| compound | space group | theory | remark | net moment [μB per atom] |
|---|---|---|---|---|
| orthorhombic AlSiAs | No. 31 | r2SCAN | - | 0.00 |
| orthorhombic Cu2B2Se3S | No. 31 | HSEsol | - | 0.00 |
| tetragonal Ag2ZnTiSe4 | No. 121 | r2SCAN | - | 0.00 |
| rhombohedral ZnSi2C2 | No. 166 | r2SCAN | - | 0.00 |
| Sc2TiCN2 | P-3m1 | r2SCAN | - | 0.00 |
| tetragonal CuZn2AlS4 | No. 82 | r2SCAN | - | 0.00 |
| pyrite-type palladium disulfide | - | r2SCAN | - | 0.00 |
| cubic Co2BeSi | No. 225 | r2SCAN | - | 0.00 |
| orthorhombic Tl4Pb2Bi | No. 71 | r2SCAN | - | 0.00 |
| orthorhombic HoNbO3 | No. 28 | r²SCAN+U | 4f moments left out | 0.00 |
| TmIrTe | F-43m | r²SCAN+rVV10 | 4f moments left out | 0.00 |
| rhombohedral ordered PbSe0.5S0.5 | No. 166 | HSE06 | - | 0.00 |
| Ho3N2 | P-3m1 | r²SCAN+D4 | 4f moments left out | 0.00 |
| rhombohedral K4Zn7Sn6Sb10 | No. 161 | HSE06 | - | 0.00 |
| triclinic Sm2Zn(SO4)2(TeO3)2 | No. 2 | r2SCAN | 4f moments left out | 0.00 |
| Ta4WSb3As | Cm | r²SCAN+rVV10 | - | 0.00 |
| Cu2MgTiS4 | I-4 | r2SCAN | - | 0.00 |
| Pt2Au4Ge | I4/mmm | r2SCAN | - | 0.00 |
| orthorhombic Rb2TlCdGaSe4 | No. 19 | r2SCAN | - | 0.00 |
| Ca3WO6 | P21/c | HSE06 | - | 0.00 |
| 3R-tungsten(IV) sulfide | - | r²SCAN+D4 | - | 0.00 |
| rhombohedral Bi3As | No. 166 | r²SCAN+rVV10 | - | 0.00 |
| triclinic GeCOF6 | No. 1 | rev-vdW-DF2 | - | 0.00 |
| orthorhombic Ho2BeAl2B7 | No. 38 | r2SCAN | 4f moments left out | 0.00 |